Calculated properties

platinum disulfide (001) (space group Pnnm, #58), 7.4 Å film; DFT (PBEsol); ionisation energy: 4.73 eV
Sn2SbS2I3 (space group Cmc21, #36), 2D sheet, 2 layers; DFT-LDA; ionisation energy: 5.30 eV
WMoS2Se2 (space group Cm), sheet, 1 layer; SCAN (remark: doubtful); ionisation energy: 5.38 eV
Ga2AlNAs2 (010) (space group Imm2, #44), 7.7 Å film; optB88-vdW; ionisation energy: 4.55 eV